Sc2CoGaSe (P4/nmm, tetragonal) / r²SCAN / largest spin moment within a sphere: 1.10 μB
Pd2Au (Immm, orthorhombic) / r²SCAN / colour CIELAB (L*): 84 / colour CIELAB (a*): 0.00 / colour CIELAB (b*): 6 / colour CIELAB (C*): 6
elpasolite Cs2NaYCl6 / r2SCAN+SOC / r2SCAN gap with the coupling: 5.58 eV
RbAlSe2 (Fddd, orthorhombic) / r2SCAN+rVV10 shifted to the HSE06 gap / onset of direct absorption at 1 per μm: 4.21 eV / calculated onset above band gap: 0.64 eV / onset of direct absorption at 10 per μm: 4.63 eV / direct absorption at 589 nm: 0.00 per μm / efficiency of an ideal solar cell 0.5 μm thick by direct absorption: 0.0 %